Computed values

With HSE12, we obtain for a neutral Nb vacancy (next to 4 Nb and 4 W) in Nb3WMo2 (space group Cmmm) (24-atom cell) a density of states within about 0.4 eV of the Fermi level of 0.621 states/eV per atom.

With GGA-PBEsol, we obtain for a neutral Cl vacancy in a sheet of AgBrCl (36-atom cell) a density of states within about 0.4 eV of the Fermi level of 0.733 states/eV per atom.

With HSE, we obtain for a (311) film of Li2O (about 14 Å thick) a computed smallest direct gap of 4.147 eV.

With r²SCAN, we obtain for a Ge dopant on a P site (GeP) in thallium(I) phosphate (space group P63) (1-in-4 replacement) a substitution energy of 4.74 eV.

Calculations on HfZr2Se2Te4 (space group Cm) with GAM yield a density of states within about 0.2 eV of the Fermi level of 0.233 states/eV per atom.

Calculations on a neutral Ge monovacancy (VGe) in RhAl6Ge2 (space group P31m) (simulation box of 54 atoms) with HISS yield a density of states within about 0.4 eV of the Fermi level of 0.197 states/eV per atom.

Calculations on Pb8Sn4S9BrSe2 (space group Cm) (near configuration) with rVV10 (remark: doubtful: a label or description may not fit the structure that was computed) yield an interaction energy of the pair (negative for attraction) of 0.407 eV.

With r²SCAN, we obtain for a Mo dopant on a Co site (MoCo) in L21 TiCo2Al (1-in-16 replacement) (remark: doubtful) a density of states within about 0.4 eV of the Fermi level of 0.381 states/eV per atom, a spin polarisation near the Fermi level of 51.00 %, a net spin moment of the cell of 5.005 μB and a largest spin moment on one atom of 0.960 μB.

With r²SCAN, we obtain for a W dopant on a Ta site (WTa) in Ta2Pd3 (space group I4/mmm) (1-in-10 replacement) a substitution energy of 0.70 eV.

Calculations on an atomically thin sheet of In2GaTeSe2 (space group Cm) (2 ML) with rVV10 (remark: doubtful) yield an electron affinity of 4.56 eV.

Calculations on WCr5 (space group P-1) with r²SCAN yield an elastic Debye temperature of 527.3 K.

Calculations on a Fe dopant on a Co site (FeCo) in UCoO4 (space group Imma) (1-in-4 replacement) with GGA-PBEsol yield a net spin moment of the cell of 13 μB and a largest spin moment on one atom of 3.624 μB.

With rVV10, we obtain for a neutral I monovacancy (VI) (site 2 of 3) in N2H3I3 (space group P21/m) (32-atom cell, chemical potentials of the pure elements) (remark: doubtful: the cell isn't fully relaxed) a formation energy of 1.32 eV.

Calculations on SrRh6SiAs3 (space group P-6m2) with OFR2 yield a density of states within about 0.4 eV of the Fermi level of 0.454 states/eV per atom.

With MS1, we obtain for a Mg2RhAu(110) slab (space group Fm-3m) (thickness t = 6.7 Å) a work function of 4.28 eV.

With PET-OMat-S (machine-learned potential), we obtain for Ga4NP3 (space group P3m1) a volume of 18.6 Å³ per atom.